When C-site Ru in 3C-SiC (F-43m) (neutral defects, 1 × 10²⁰ cm⁻³, 300 K, RTA) is calculated with PBEsol (partly with r2SCAN force constants) + T-matrix and Boltzmann transport (remark: the same calculation in r2SCAN missed its lab check; may not be converged in the phonon mesh; from a small supercell, whose images affect the defect strongly), the frequency below which phonons contribute 50% of κ<sub>L</sub> is 4.5 THz and the phonon MFP Λ at κ<sub>cum</sub>/κ<sub>L</sub> = 50% is 220 nm.